First-principles data

Mg3VS4 in #221, temperature: 300, mass of: V, mass: 24.3 by Boltzmann equation in r2SCAN+rVV10, with V's mass set to 24.3 (remark: without scattering by spins) => lattice thermal conductivity along b at 300 K by the Boltzmann equation in r2SCAN, with one element's mass changed 24.58 W/(m K), lattice thermal conductivity along c at 300 K by the Boltzmann equation in r2SCAN, with one element's mass changed 24.58 W/(m K)
Mg2VO3 in #139, temperature: 300, mass of: V, mass: 24.3 by Boltzmann equation in r2SCAN, with V's mass set to 24.3 (remark: without scattering by spins) => lattice thermal conductivity along b at 300 K by the Boltzmann equation in r2SCAN, with one element's mass changed 38.96 W/(m K), lattice thermal conductivity along c at 300 K by the Boltzmann equation in r2SCAN, with one element's mass changed 24.82 W/(m K)
BaBe8As2P4 in #71, temperature: 300, mass of: Ba, mass: 87.6 by Boltzmann equation in r2SCAN+rVV10, with Ba's mass set to 87.6 (remark: without scattering by electrons) => lattice thermal conductivity along b at 300 K by the Boltzmann equation in r2SCAN, with one element's mass changed 13.76 W/(m K), lattice thermal conductivity along c at 300 K by the Boltzmann equation in r2SCAN, with one element's mass changed 3.59 W/(m K)
MgBeMn2Al4Mo3O16 in #156, temperature: 300, mass of: Mo, mass: 40.0 by Boltzmann equation in r2SCAN, with Mo's mass set to 40 (remark: without scattering by spins) => lattice thermal conductivity along b at 300 K by the Boltzmann equation in r2SCAN, with one element's mass changed 13.19 W/(m K), lattice thermal conductivity along c at 300 K by the Boltzmann equation in r2SCAN, with one element's mass changed 9.43 W/(m K)